Simulation summary

Compound & Space group & Case & Method & Result \\
\hline
Bi$_{2}$CaSn$_{2}$ & No. 166 & (10-11) surface plane, 3.9 Å thick & DFT-PBEsol & electronic DOS in a window of about ±0.2 eV centered on the Fermi energy 0.620 states/eV per atom \\
Au$_{4}$PdSc & No. 12 & (010) surface plane, 17.3 Å thick & DFT-r2SCAN & electronic DOS in a window of about ±0.2 eV centered on the Fermi energy 0.407 states/eV per atom \\
CSi$_{6}$Sn$_{3}$ & No. 44 & (010) surface plane, 5.9 Å thick & DFT-HSE06 & electronic DOS in a window of about ±0.2 eV centered on the Fermi energy 0.193 states/eV per atom \\
CoFe$_{2}$ & No. 164 & - & DFT-r2SCAN & electronic DOS in a window of about ±0.2 eV centered on the Fermi energy 0.345 states/eV per atom; near-E$_{F}$ spin polarization -24.83 %; maximum spin magnetic moment on a single atom 2.946 μB \\
Mg5In & Amm2 & - & DFT-HSE06 & electronic DOS in a window of about ±0.2 eV centered on the Fermi energy 0.379 states/eV per atom \\
Co$_{3}$Si & No. 139 & - & optB86b-vdW & electronic DOS in a window of about ±0.2 eV centered on the Fermi energy 1.288 states/eV per atom; mean magnitude of the group velocity on the Fermi surface 1.968 10⁵ m/s; near-E$_{F}$ spin polarization -23.58 %; maximum spin magnetic moment on a single atom 1.155 μB \\
WMo2Co2 & I4mm & (110) surface, 10.9 Å film & DFT-HSE06 & electronic DOS in a window of about ±0.2 eV centered on the Fermi energy 0.399 states/eV per atom; near-E$_{F}$ spin polarization -8.09 %; maximum spin magnetic moment on a single atom 1.938 μB \\
Hf10Ga6C & P-31m & (10-11) surface, 8.7 Å film & r2SCAN+SOC & electronic DOS in a window of about ±0.2 eV centered on the Fermi energy 0.835 states/eV per atom \\
Ag$_{3}$InLa$_{3}$ & No. 2 & (001) surface plane, 14.6 Å thick & DFT-PBEsol & electronic DOS in a window of about ±0.2 eV centered on the Fermi energy 1.000 states/eV per atom \\
Fe$_{2}$Ge & - & slab cut parallel to the (110) plane, ca. 11 Å thick, outermost iron exchanged for cobalt & DFT-PBEsol & electronic DOS in a window of about ±0.2 eV centered on the Fermi energy 0.975 states/eV per atom; near-E$_{F}$ spin polarization -50.81 %; maximum spin magnetic moment on a single atom 2.282 μB \\
AsCSc$_{3}$ & No. 63 & (100) surface plane, 3.5 Å thick & r2SCAN+SOC & electronic DOS in a window of about ±0.2 eV centered on the Fermi energy 1.039 states/eV per atom \\
MgRhSi$_{2}$ & No. 63 & (010) surface plane, 8.9 Å thick & r2SCAN+D3(BJ)-ATM & electronic DOS in a window of about ±0.2 eV centered on the Fermi energy 0.312 states/eV per atom \\
IrPtSi$_{2}$Y & No. 129 & (100) surface plane, 10.2 Å thick & r2SCAN+D3(BJ)-ATM & electronic DOS in a window of about ±0.2 eV centered on the Fermi energy 0.424 states/eV per atom \\
RuS & No. 129 & - & optB88-vdW & electronic DOS in a window of about ±0.2 eV centered on the Fermi energy 0.318 states/eV per atom; mean magnitude of the group velocity on the Fermi surface 4.933 10⁵ m/s \\
AlLa$_{2}$Pd$_{6}$ & No. 164 & - & DFT-HSE06 & electronic DOS in a window of about ±0.2 eV centered on the Fermi energy 0.232 states/eV per atom \\
Hf6CN5 & Cmmm & (010) surface, 20.4 Å film & WC & electronic DOS in a window of about ±0.2 eV centered on the Fermi energy 0.257 states/eV per atom \\